Q: What does r²SCAN+rVV10 give for SiMe3(NMe2) adsorbed on chlorinated α-Al2O3(0001), with 5.1 terminal Cl and 5.1 bridging OH per nm² (coverage 0.73 per nm², intact) (remark: not checked against measurements)?
A: The adsorption energy (negative if bound) is -0.33 eV.

Q: What does PBEsol ΔSCF on r²SCAN+rVV10 geometries give for a C atom (in C2F2; bonded to C and F, and to Si of the surface) of reacted hexafluorobutadiene (split into C2F3 (on N and Si), C2F2 (on N and Si) and F (on Si)) on β-Si3N4 (0001) surface without adsorbates (coverage 0.67 per nm²) (remark: not checked against measurements; the surface is metastable, as it has a lower form; other products may be lower)?
A: The core-level C 1s binding-energy shift (relative to C bonded to 2 C and F in gaseous C4F6) is -2.65 eV.

Task: estimate the HSE06 result for La on Hf's site next to W on Hf's site in HfZrO4 [Pc] (polar orthorhombic phase, Hf and Zr in alternate (001) planes, charge -1, spin 1, about C1 symmetry, nucleus: Zr with 7 O at 2.03 to 2.26 Å, 3.45 Å from the atom with the most spin) (remark: hardly checked against measurements for such a metal; the isotropic part is numerically unsure by about 3 MHz; the isotropic part lacks core polarization).
Answer: principal ⁹¹Zr hyperfine value (smallest in size) -5.49 MHz, principal ⁹¹Zr hyperfine value (middle in size) -6.04 MHz and principal ⁹¹Zr hyperfine value (largest in size) -6.78 MHz

Q: What does PBEsol give for randomly placed Ga atoms on Al sites in CuAl2 [I4/mcm] (24.8 per 100 lattice sites, or 37% of the Al sites)?
A: The root-mean-square displacement of the atoms from their lattice sites is 0.03 Å and the largest principal strain against the perfect crystal at equal volume (in any cell, uncertain by up to 2 points) is 1.0 %.

Q: What does HSE06 give for interstitial Mn in zinc-blende BP [F-43m] (with the pure elements as reservoirs) (remark: a lower state may be missing; a hybrid suits this metal reservoir poorly; not checked against measurements)?
A: The formation energy with Fermi level in mid gap is 4.00 eV, the most stable charge with Fermi level in mid gap is 1 e, the formation energy with Fermi level at valence band top (charge +2) is 2.79 eV, the formation energy with Fermi level at valence band top (charge +1) is 3.02 eV, the formation energy with Fermi level at valence band top (charge 0) is 4.02 eV and the formation energy with Fermi level at valence band top (charge -1) is 5.74 eV.

Task: estimate the DD-RSH-CAM result for the Sn_Mg defect in MgO2Zn [Pmc2_1] (an ordered alloy) (remark: a charge may not be stable).
Answer: zero phonon line (hole capture at charge +1) 4.34 eV, relaxation energy (hole capture at charge +1) 0.94 eV, mean phonon energy (hole capture at charge +1) 74 meV, lower bound on the Huang Rhys factor (hole capture at charge +1) 12.8, classical barrier to nonradiative capture (hole capture at charge +1) 3.05 eV and emission peak if radiative (hole capture at charge +1) 3.39 eV

Q: What does HSE06 give for the Cd_Ga–Cd_Ga complex in gallium mononitride (GaN) (charge -1, spin 1/2, about Cs symmetry, nucleus: N with 2 Ga at 1.89 Å and 2 Cd at 2.19 Å, with the most spin)?
A: The principal ¹⁴N hyperfine value (smallest in size) is -6.89 MHz, the principal ¹⁴N hyperfine value (middle in size) is -7.50 MHz, the principal ¹⁴N hyperfine value (largest in size) is 80.1 MHz and the core-polarization part of the isotropic ¹⁴N hyperfine coupling is -29.9 MHz.

Task: estimate the PBEsol at r²SCAN's lattice result for Al on Zn's site next to a vacancy of Zn in zinc-blende ZnS [F-43m] (charge -1, Cs symmetry, local vibrational mode: the 3rd highest of 5 found about its light atoms) (remark: the defect has a further local mode, which wasn't calculated).
Answer: harmonic wavenumber (64-site cell, one k-point) 399 cm-1

Task: estimate the r2SCAN result for the Te_As–H_i complex in gallium monoarsenide (GaAs) (charge 0) (remark: such values missed their lab check, which had only other elements; one k-point can split like atoms by about 0.3 eV).
Answer: initial-state Ga 2p binding-energy shift from the perfect crystal (one atom 0.8 Å from the defect's centre) -0.77 eV, initial-state Ga 2p binding-energy shift from the perfect crystal (mean over 3 atoms 3.9 Å from the defect's centre) -0.13 eV and initial-state Ga 2p binding-energy shift from the perfect crystal (mean over 3 atoms 4.2 Å from the defect's centre) 0.17 eV

Task: estimate the r2SCAN result for Zr diffusion along the coincidence interface of Ir(111) with Ti-terminated TiN(111) (matched at 16:13 surface cells, rotated by 13.9°, TiN strained by 0.8% and 0.8%) (remark: this method missed its lab check; an idealized interface; metastable, as the host can rebuild around the defect).
Answer: migration barrier of the pair of substitutional Zr and a vacancy on Ir sites (along [-101]) 2.70 eV and migration barrier of the pair of substitutional Zr and a vacancy on Ir sites (along [1-21]) 2.70 eV

Task: estimate the r2SCAN result for co-substituted orthorhombic Hf0.5Zr0.5O2 (space group Pbcn, No. 60) with 6.25% Al occupancy of the cation sites and 3.12% H occupancy of the anion sites (stress-free, one quasi-random Hf15Zr15Al2O62H2 cell) (remark: not checked against measurements).
Answer: energy relative to the polar Pca21 phase 39.4 meV per formula unit

Q: What does rev-vdW-DF2 give for the band of the rock of CH2 bonded to C and three Ru (one mode per cell) at the reacting site before the step Et* → CH2=CH2* + H* (earlier: Et is adsorbed alone) on bare Ru(0001) (1.0 nm² cell) (remark: such values missed their lab check in r2SCAN+rVV10)?
A: The harmonic wavenumber is 596 cm-1.

Q: What does r²SCAN+rVV10 give for the reaction O-V(NMe2)3* → O-V(NMe2)(NMeCH2)* + HNMe2 (hydrogen transfer between ligands; following O-H* + V(NMe2)4 → O-V(NMe2)3* + HNMe2; the grafted V is bonded to one O of the surface) on α-cristobalite SiO2(101) with 4.9 single silanols per nm² (1.63 nm² cell) (remark: the reference surface isn't in its lowest form)?
A: The Bader charge of the reacting V atom at the transition state is 1.90 e, the Bader charge of the reacting N atom at the transition state is -1.19 e, the Bader charge of the reacting C atom at the transition state is 0.04 e and the Bader charge of the reacting H atom at the transition state is 0.33 e.

Q: What does ωB97M-V//ωB97X-D3(BJ) give for Sc(N(CH3)2)3 + Si2H6 → Sc(N(CH3)2)2(SiH3) + SiH3N(CH3)2 (silylation, gas phase) (remark: not checked against measurements)?
A: The transition-state enthalpy at 298 K (relative to the separated reactants, singlet path, step 2 of 2) is -13.1 kJ/mol.

Task: estimate the HSE06 result for the Co_Mg defect in CdMg3Te4 [P-43m] (an ordered alloy) (remark: this method missed its lab check on levels).
Answer: emission width at 300 K (hole capture at charge -1) 0.25 eV

Task: estimate the RPBE result for diffusion of the pair of substitutional P and a vacancy on Si sites along the (110) twin boundary in MnP-type NiSi (remark: not checked against measurements).
Answer: migration barrier (along [001]) 1.71 eV, migration barrier (along [1-10]) 1.71 eV, migration barrier in the easiest direction minus the bulk's 0.33 eV and migration barrier in the easiest direction minus the bulk's, plus the segregation energy -0.33 eV

Q: What does B2GP-PLYP-D3(BJ)//ωB97X-D3(BJ) give for the gas-phase dissociative electron attachment e⁻ + Sc(OEt)3 → Sc(OEt)2⁻ + OEt (remark: not checked against measurements; a structure keeps a stray imaginary mode)?
A: The thermochemical threshold energy at 0 K is 4.30 eV.

Q: What does HSE06 give for substitutional W on an Ga site near the amorphous Al2O3/amorphous InGaZnO4 interface (0.6 Å into the amorphous InGaZnO4 from interface 2, at a site bonded to 5 O, Fermi level at the VBM of amorphous InGaZnO4, against bcc W and α-Ga) (remark: one site in one model; not converged with the cell's size; an unsure charge correction; a hybrid's energy for a metal is a doubtful reference; not checked against measurements)?
A: The formation energy (charge +3) is -8.06 eV.

Task: estimate the optB88-vdW on rev-vdW-DF2 geometries result for an ordered monolayer of the phosphonic acid C11H25O4P (R-PO(OH)2 → RPO3H* + ½ H2, R = 11-hydroxyundecyl) on (111) face of bare aluminum (remark: this kind of calculation missed its lab check).
Answer: packing density with the lowest energy per molecule (out of 3.63, 4.15 and 4.84) 4.15 molecules/nm²

Q: What does ωB97M-V/SMD//B3LYP-D4 give for Si-C bond rupture in the Si(OH)3-C6H5 model cluster by OH⁻(aq), representing a pristine or plasma-processed low-k film (3 further explicit waters, etchant at 1 mol/L, associative path) (remark: this method missed its lab check; B3LYP-D4 and ωB97M-V disagree, so the saddle may be misplaced)?
A: The gas-phase electronic part of the Gibbs energy barrier at 25 °C is 67.4 kJ/mol, the continuum solvation part of the Gibbs energy barrier at 25 °C is 37.0 kJ/mol, the zero-point part of the Gibbs energy barrier at 25 °C is 3.1 kJ/mol, the thermal enthalpy part of the Gibbs energy barrier at 25 °C is -6.0 kJ/mol and the entropic (-TΔS) part of the Gibbs energy barrier at 25 °C is 14.0 kJ/mol.

Task: estimate the RPBE on r²SCAN geometries result for Ga on Os's site in OsAl [Pm-3m] (rich limits set by the pure elements or spontaneous vacancies, ignoring other compounds) (remark: not checked against measurements).
Answer: solution energy (Os-rich, Ga from bulk Ga) 0.47 eV and solution energy (Al-rich, Ga from bulk Ga) -0.26 eV

Task: estimate the RPBE//r²SCAN+rVV10 result for the reaction S(g) → S(surface) on initially bare Ge(100), with buckled dimers (p(2×2)), after adsorbing 1.6 S per nm² (1.28 nm² cell) (remark: r2SCAN+rVV10 missed its lab check on metals; a rebuilt layer, which a real surface needn't reach).
Answer: mean reaction energy (from zero up to this coverage) -3.80 eV

Q: What does r²SCAN+rVV10 give for the band of the bend of OH bonded to Ga and In (one mode per cell) at the reacting site before the step O-H* + SiH3(NiPr2) → O-SiH3* + HNiPr2 on amorphous InGaZnO4 slab bearing 6.9 OH per square nanometer of surface (1.2 nm² cell) (remark: not checked against measurements; one small patch, and a learned potential made the glass)?
A: The infrared intensity (per cell, field normal to the surface) is 8.1 km/mol.

Task: estimate the DD-r²SCAN result for C on Si's site next to interstitial F in diamond cubic Si [Fd-3m] (net spin 0 μB at charge +1 and 1 μB at charge 0) (remark: one charge is never the lowest (negative U); such values missed their lab check).
Answer: relaxation energy (charge +1, from the geometry of charge 0) 0.24 eV, Huang Rhys factor (charge +1, from the geometry of charge 0) 7.1, effective phonon energy (charge +1, along the +1/0 configuration coordinate) 34 meV, effective phonon energy (charge 0, along the +1/0 configuration coordinate) 24 meV and emission width at 0 K (hole capture at charge 0) 0.22 eV